Simulation summary

BLYP predicts that LaCu₂NaP₂ [#164] has a density of states within about 0.2 eV of the Fermi level of 0.116 states/eV per atom. PBEsol gives ZnSc₃N [#63] (remark: without LO-TO splitting) a highest zone-center phonon of 450 cm⁻¹. PBEsol predicts that Al₃CuCo₃ [#160] (remark: doubtful) has a calculated band gap of 0.00 eV. HSE06 predicts that GdO₂ [#12] has a magnetic moment of 2.33 μB per atom. OFR2 gives In₅Pd [#123] (uniaxial strain ∥ [110]: +0.75%) a density of states within about 0.2 eV of the Fermi level of 0.383 states/eV per atom. r2SCAN gives Mo₄V₃ [#148] a volume of 14.5 Å³ per atom. PBEsol gives Ni₆SiGe [#123] (uniaxial strain ∥ [100]: -1%) a volume of 10.6 Å³ per atom. PBEsol gives Cu₂Ca₃O₄Cl₂ [#139] ((100)-plane biaxial strain: -2%) a volume of 13.7 Å³ per atom. EV93 gives carbon dioxide (CO₂) [#15] (under an applied pressure of 1.5 GPa) a calculated smallest direct gap of 7.305 eV. PBEsol gives ZnMg₂Te₃ [#71] a formation energy of -0.57 eV per atom. rVV10 predicts that C6Cl8O4 [P-1] has a formation energy of -0.49 eV per atom. PBEsol gives BeLi₂SiTe₄ [#1] a longest distance from Be to its first shell of neighbours of 2.452 Å. WC gives Mg₂GeTe₄ [#121] a hole mass (harmonic mean over directions) of 0.927 m_e, a Poisson's ratio (Hill average) of 0.366, a longitudinal speed of sound in a polycrystal of 2.705 km/s, a transverse speed of sound in a polycrystal of 1.243 km/s and an elastic Debye temperature of 129.2 K. PET-OMat-S (machine-learned potential) predicts that Ni₂SiSe₄ [#227] has a bulk modulus of 78 GPa. r2SCAN predicts that GdNi2P2 [I4/mmm] (-0.8% uniaxial strain along [100]) has a magnetic moment of 1.40 μB per atom. PBEsol+U predicts that TiHfCa₂O₆ [#87] (uniaxial strain ∥ [100]: +2.4%) has a volume of 12.2 Å³ per atom. PET-MAD-S 1.6 (machine-learned potential) gives lanthanum yttrium oxide (LaYO₃) [#148] ((112̄0)-plane biaxial strain: -0.75%) an energy relative to the unstrained cell of 0.964 meV/atom and a mean in-plane stress, positive in tension of -1.314 GPa. SevenNet-0 (machine-learned potential) predicts that Fe2Co5 [R-3m] has a bulk modulus of 218 GPa. r2SCAN predicts that Ni₃CoFe [#160] has a formation energy of -0.01 eV per atom. r2SCAN predicts that Pb₅S₂Se₂Te [#12] has a formation energy of -0.62 eV per atom. TPSS predicts that Mn3GeSn2 [P6/mmm] (no spin) has a volume of 16.4 Å³ per atom. HSE06 gives Ni₄CoPd₂ [#44] a calculated band gap of 0.00 eV. MGGAC predicts that AuPTe [Cm] (+1.2% uniaxial strain along [010]) (remark: doubtful) has a mean Fermi velocity of 6.732 10⁵ m/s. r2SCAN predicts that PbFe₂La [#194] (remark: doubtful) has a formation energy of 0.15 eV per atom. PBEsol predicts that ZrRbBr₃ [#194] has a density of 4.532 g/cm³, a mean distance to the nearest neighbour of 2.930 Å, a lattice constant a of 7.835 Å and a mean distance from the Zr site to its 8 nearest neighbours of 2.790 Å. r2SCAN predicts that SnAg₃Pt₄ [#139] has a volume of 16.5 Å³ per atom. r2SCAN predicts that SnBe₂GePAs₃ [#1] (under an applied pressure of 0.5 GPa) has a volume of 20.3 Å³ per atom. vdW-DF2 gives HfNb2TiO8 [P2/m] a magnetic moment of 0.12 μB per atom. LAK gives Mn₂YB₆ [#71] a magnetic moment of 0.47 μB per atom. MACE-MPA-0 (machine-learned potential) predicts that Pb3SrTa2Se9 [P-3m1] (remark: without LO-TO splitting) has a highest zone-center phonon of 258 cm⁻¹. ωB97X gives Pb2GaO3Br [P4/nmm] (at 9 GPa) a calculated band gap of 6.79 eV. mBEEF gives C₂₆H₁₂Se₈ [#2] a calculated smallest direct gap of 1.836 eV.